| formula | symmetry | case | theory | remark | result | experiment |
|---|---|---|---|---|---|---|
| MoPtNi2 | Pnma | - | BEEF-vdW | - | electronic density of states near the Fermi level (within about 0.4 eV) 0.812 states/eV per atom | - |
| Ni6Co3Fe2Mn | No. 10 | neutral iron-on-cobalt antisite (FeCo) (next to 2 Co, 2 Fe, 2 Mn and 6 Ni), periodic cell with 24 atoms | r2SCAN meta-GGA | - | electronic density of states near the Fermi level (within about 0.4 eV) 0.680 states/eV per atom; degree of spin polarisation around EF -57.88 %; total magnetic moment per cell 38.18 μB; largest local magnetic moment (spin contribution) 3.474 μB | - |
| SrNiO3 | Pm-3m | neutral Ni vacancy, 40-atom cell | HSE06 hybrid DFT | doubtful | electronic density of states near the Fermi level (within about 0.4 eV) 0.253 states/eV per atom; degree of spin polarisation around EF 10.72 %; total magnetic moment per cell 7.373 μB; largest local magnetic moment (spin contribution) 0.997 μB | - |
| MgNb3O8 | Cm | Cl substituting for O (site 2 of 8), 12.5% Cl | HSE06 hybrid DFT | - | electronic density of states near the Fermi level (within about 0.4 eV) 0.038 states/eV per atom | - |
| RuMoVTa | No. 99 | neutral vanadium-on-ruthenium antisite, periodic cell with 32 atoms | TASK | - | electronic density of states near the Fermi level (within about 0.4 eV) 0.519 states/eV per atom | - |
| Fe4TaHf | No. 216 | - | r2SCAN meta-GGA | - | electronic density of states near the Fermi level (within about 0.4 eV) 0.700 states/eV per atom; degree of spin polarisation around EF 0.26 %; largest local magnetic moment (spin contribution) 2.362 μB | - |
| hexagonal Mn3Ge | No. 194 | - | r2SCAN meta-GGA | - | electronic density of states near the Fermi level (within about 0.4 eV) 0.694 states/eV per atom; degree of spin polarisation around EF -28.21 %; largest local magnetic moment (spin contribution) 3.544 μB | ordered moment 2.4 μB (D0_19, for Mn, 77 K, composition Mn3.4Ge) |
| Mo3Ti | No. 225 | tantalum dopant on a titanium site (TaTi), 1-in-8 replacement | r²SCAN+SOC | - | electronic density of states near the Fermi level (within about 0.4 eV) 0.758 states/eV per atom | - |